{"formula": "HfFeSn", "sg": "F-43m", "xc": "r²SCAN", "net magnetization [Bohr magnetons per atom]": 0.61}
{"formula": "Li9Ta11N16", "sg": "R-3m", "xc": "r²SCAN", "mass density [g cm⁻³]": 10.89, "decomposition energy (negative if stable) [meV atom⁻¹]": 79, "cohesive energy per atom [eV/atom]": 6.12, "D(EF) [per eV per atom]": 0.15}
{"formula": "KMo₄O₆", "sg": "P4/mbm", "case": "(110) facet", "xc": "GGA-PBEsol", "WF [eV]": 2.65}
{"formula": "ordered Ga₀.₇₅Al₁.₂₅O₃", "sg": "Cm", "xc": "r²SCAN", "modulus of rigidity [GPa]": 100, "Young modulus [GPa]": 255}
{"formula": "Sc₂ZrN", "sg": "Immm", "case": "(010) facet", "xc": "r²SCAN", "surface energy [J/m2]": 1.40}
{"formula": "yttrium dioxycarbonate", "sg": "C2/c", "xc": "r2SCAN+D4", "mass density [g cm⁻³]": 4.65, "decomposition energy (negative if stable) [meV atom⁻¹]": -68}
{"formula": "AgBi₁₁In₂₀O₄₈", "sg": "C2", "xc": "r2SCANh", "calculated electronic band gap [eV]": 1.02}
{"formula": "Y4NiS3", "sg": "P2/c", "case": "(10-1) surface, no spin", "xc": "r²SCAN", "surface energy [J/m2]": 0.84}
{"formula": "Tl₂TiO₃", "sg": "P2₁/m", "xc": "HSE", "calculated electronic band gap [eV]": 2.18}
{"formula": "VIr2Pt6", "sg": "P-31m", "xc": "r²SCAN", "bulk modulus [GPa]": 278}
{"formula": "CuAu-ordered In₀.₅Ga₀.₅Sb", "case": "(112) facet", "xc": "r2SCAN+rVV10", "ionization potential [eV]": 4.71}
{"formula": "Sr₃Ca₂V₃O₁₃", "sg": "P2₁/m", "xc": "r2SCAN+U", "formation energy [eV/atom]": -2.97}
{"formula": "TaNb₂Sn", "sg": "P4/nmm", "case": "(001) facet", "xc": "r2SCAN+rVV10", "WF [eV]": 4.36}
{"formula": "Ti₄ON", "sg": "I4₁md", "xc": "r²SCAN", "formation energy [eV/atom]": -1.70}
{"formula": "In₂₄GeBi₂₂Te", "sg": "Pmm2", "xc": "r2SCAN+rVV10", "net magnetization [Bohr magnetons per atom]": 0.00}
{"formula": "Pd₁₅Te₄", "sg": "I-43d", "xc": "r²SCAN", "net magnetization [Bohr magnetons per atom]": 0.00}
{"formula": "LiSrLaMg3N4", "sg": "C2/m", "xc": "r²SCAN", "net magnetization [Bohr magnetons per atom]": 0.00}
{"formula": "ZnBeSiO4", "sg": "R3", "xc": "HSE", "calculated electronic band gap [eV]": 6.13}
{"formula": "Cd₄ZnBe₃S₈", "sg": "Pc", "xc": "G₀W₀@r2SCAN (with r2SCAN's spin-orbit coupling added)", "calculated G0W0+SOC direct band gap [eV]": 3.72, "calculated direct QP gap minus fundamental QP gap (G_0W_0, SOC included) [eV]": 0.00}
{"formula": "LaGa₆", "sg": "I4/mmm", "xc": "r²SCAN", "calculated electronic band gap [eV]": 0.00}
{"formula": "Zr₃Ir", "sg": "P4/mmm", "xc": "r²SCAN", "bulk modulus [GPa]": 126}
{"formula": "WZnGa₂", "sg": "I4/mmm", "xc": "r2SCAN+rVV10", "cell volume per atom [Å^3/atom]": 14.4}
{"formula": "CaLaAlSiO₆", "sg": "F-43m", "xc": "r²SCAN", "cell volume per atom [Å^3/atom]": 10.1}
{"formula": "LiZn₆Mo₁₆TcO₅₆", "sg": "P1", "case": "(010) facet", "xc": "r²SCAN", "remark": "may be polar", "surface energy [J/m2]": 0.24}